Calculated properties

With GGA-PBEsol, we obtain for randomly placed V atoms on Mo sites in Mo in Im-3m (25.0 per 100 lattice sites) a d_min(V–V) of 2.59 angstrom, a closest V···Mo contact of 2.59 angstrom and a d_min(Mo–Mo) of 2.61 angstrom.